HfO2 (space group P42/nmc), B on Hf's site, with the pure elements as reservoirs by HSE06 (remark: a hybrid suits this metal reservoir poorly; not checked against measurements) => ΔHf (EF = E_VBM + Eg/2) 5.39 eV, stable charge state q at midgap EF -1 e, formation energy E_f of the defect with charge -1 for a Fermi level at the top of the valence band 8.54 eV
amorphous oxide of In and Zn in the atomic ratio 1:2, Zn atom (bonded to 4 O; 2.61 Å from the defect) at interstitial H (charge +1; as a hydroxyl; nearest metals Zn at 2.4 Å, Zn at 2.6 Å, Zn at 2.6 Å, Zn at 2.6 Å and Zn at 2.7 Å) by r2SCAN (remark: not checked against measurements; a learned potential made the glass; the structure isn't a minimum in HSE06; without the cell's charged background, about 0.2 eV higher per unit of positive charge; with the core hole its sign may differ) => initial-state Zn 1s binding energy relative to the average for zinc in the defect-free film 0.34 eV, initial-state Zn 1s core-level binding energy shift relative to the same atom in the defect-free structure 0.07 eV
gas-phase dissociative electron attachment e⁻ + Ti(NMe2)(OH) → Ti(NMe2) + OH⁻ by B2GP-PLYP-D3(BJ)//ωB97X-D3(BJ) (remark: not checked against measurements; a ground state's spin is unsure) => thermodynamic energy threshold E_thr at 0 K 3.57 eV
gas-phase dissociative ionization e⁻ + MeNHNH2 → CH3NHNH + H⁺ + 2 e⁻, parent molecule: methylhydrazine by ωB97M-V//ωB97X-D3(BJ) => thermodynamic energy threshold E_thr at 0 K 16.83 eV
fluorinated β-Ga2O3(010), θ(F) = 11.6 nm⁻², reaction Ga(HCOO)* + F* + HCOOH(g) → Ga(HCOO)2* + HF(g) at a top Ga atom (originally bonded to 3 F and 2 O), simulation cell with a 1.37 nm² cross-section parallel to the surface by ωB97M-V//r2SCAN+rVV10 (remark: not checked against measurements; the surface is metastable, as it has a lower form) => energy change on ligand uptake -0.50 eV
Si(111) with a monolayer of F in on-top sites (one per top-layer Si), recoil ejection of SiF from the surface, SiF group with 3 Si–Si bonds to the solid and its Si at 1.61 Å below the outermost atom, launched as a whole with 7.628 eV along the outward normal, 1.15 nm² surface cell, T = 0 K, single trajectory by r2SCAN molecular dynamics => force on SiF at 9.45 fs (positive back toward the surface) 3.39 eV/Å, force on SiF at 20.08 fs (positive back toward the surface) 4.55 eV/Å, force on SiF at 33.76 fs (positive back toward the surface) 2.21 eV/Å, force on SiF at 50.28 fs (positive back toward the surface) 0.81 eV/Å, force on SiF at 68.81 fs (positive back toward the surface) 0.91 eV/Å, force on SiF at 91.69 fs (positive back toward the surface) 0.43 eV/Å
nitrogen loss from adsorbed NHN (NHN* → NH* + N*) on the Hf/N-terminated HfN(100) slab by r2SCAN+rVV10//rev-vdW-DF2 (remark: not checked against measurements; the program warned about an electronic state) => energy of reaction with all species adsorbed separately -0.17 eV
amorphous 1:2:1 indium-gallium-zinc oxide, In atom (bonded to 6 O; to 5 O without the defect; 3.16 Å from the defect) at an O vacancy (charge +2; the missing O was bonded to 1 In and 2 Ga; nearest metals Ga at 2.0 Å, In at 2.4 Å, Ga at 2.6 Å, Zn at 2.6 Å and In at 3.2 Å) by r2SCAN (remark: such values missed their lab check, which had only other elements; a learned potential made the glass; includes a lasting rearrangement of the glass) => ¹¹⁵In NMR quadrupolar coupling parameter C_Q -269 MHz, quadrupolar asymmetry 0.84
a-InGaZnO4 at a low density of 5.24 g/cm³, O atom (bonded to 1 In, 1 Ga and 1 Zn; 3.62 Å from the defect) at an O vacancy holding two H (charge 0; as two H on metals; the missing O was bonded to 2 In and 2 Zn; nearest metals Zn at 2.1 Å, In at 2.2 Å, Zn at 2.6 Å, In at 3.2 Å and Ga at 3.4 Å) by LAK on r2SCAN geometries (remark: such values missed their lab check; a learned potential made the glass; includes a lasting rearrangement of the glass) => ¹⁷O quadrupole coupling C_Q (eQV_zz/h) 5.36 MHz
amorphous Hf2Si2O5N2, reaction Si-N + HF → Si-F + H-N of one molecule with one Si-N bond, at one 1.7 Å bond picked as typical, with the attacked Si bonded to 2 O and 2 N, and the leaving N to 3 Si at angles of 122° and 123° to the bond by transition-state theory on r2SCAN+rVV10 (remark: not checked against measurements; a learned potential made the glass; other bonds change too; may be several orders of magnitude too high; the search is unsure in glasses with a metal; the attacked bond doesn't fully break; a higher saddle may lie on the way; no tunnelling or back reaction) => reaction rate per bond at 25 °C in equilibrium with a gas reservoir at 1 bar (log10 of the value in s⁻¹) -17.5
amorphous Si:H at 10 at.% H concentration (cell composition H12Si108), reaction Si-H + HF → Si-F + H2 of one molecule with one Si-H bond, at one 1.5 Å bond picked for a low product, with the attacked Si bonded to 1 H and 3 Si, and the leaving H to 1 Si by transition-state theory on r2SCAN+rVV10 (remark: not checked against measurements; a learned potential made the glass; some cells of the glass have a lower form; may be several orders of magnitude too high; no tunnelling or back reaction) => reaction rate per bond at 25 °C in equilibrium with a gas reservoir at 1 bar (log10 of the value in s⁻¹) -11.4
second transition state for Si–N bond cleavage by aqueous F⁻ in the SiCN cluster model Si(CH3)(OH)2-NHSiH3, 3 further explicit waters, etchant at 1 mol/L, associative path; at this point: H transfer by B3LYP-D4/C-PCM => d(Si–N) for the bond to the leaving group 1.924 Å, imaginary frequency magnitude 1012 cm^-1